{"formula": "Cu2O(100) with 5.6 bridging OH per nm² (a model of copper's native oxide) versus amorphous SiO2 with 4.1 OH per nm²", "case": "initial uptake of bis(2,4-dimethylpentadienyl)ruthenium with no inhibitor, precursor at 10 Pa", "xc": "transition-state theory on optB88-vdW//r2SCAN+rVV10 (no better than guessing on published processes)", "remark": "r2SCAN+rVV10 missed its lab check on sticking probabilities; first steps on ideal surfaces, not a film's selectivity; one patch of a glass that a learned potential made; the slab has a lower form; this approach missed its lab check on selectivity; uptake on SiO2 is rough; uptake on oxidised Cu may be too low", "log10 of the uptake rate on oxidised Cu over that on SiO2 at 250 °C": -1.3, "log10 of the uptake rate on oxidised Cu over that on SiO2 at 350 °C": -1.4}